Simulation summary

[r²SCAN+D3(BJ)] C₁₄H₁₂N₂O₄ (space group P1̄), biaxially strained by -1.6% in the (001) plane: strain energy = 0.214 meV per atom, average in-plane stress (σxx + σyy)/2 (tensile > 0) = -0.223 GPa
[optB88-vdW] Hf₃ZrO₈ (space group P4̄m2), -3% (110) biaxial strain, out-of-plane dimension fixed: strain energy = 32.85 meV per atom, average in-plane stress (σxx + σyy)/2 (tensile > 0) = -16.75 GPa
[GFN1-xTB (tight binding)] WPd₈ (space group I4/mmm), shear strain of +1.2% between the [100] and [001] directions: strain energy = 0.409 meV per atom, shear stress = 0.689 GPa
[SevenNet-l3i5 (machine-learned potential)] Rh5Pt4 (space group I4/mmm), +0.75% uniaxial strain along [110]: strain energy = 0.346 meV per atom, stress along the uniaxial loading direction (positive for tension) = 1.001 GPa